a-InGaZnO$_{4}$, O atom (bonded to 1 In, 1 Ga and 2 Zn; 3.01 Å from the defect) at an O vacancy holding one H (charge +1; as H on metal; the missing O was bonded to 1 In, 1 Ga and 1 Zn; nearest metals In at 1.9 Å, Ga at 2.3 Å, Zn at 2.4 Å, In at 2.8 Å and In at 3.4 Å) | r2SCAN (remark: such values missed their lab check; a learned potential made the glass) | nuclear quadrupole coupling constant C_Q of ¹⁷O -1.51 MHz | EFG asymmetry parameter η 0.34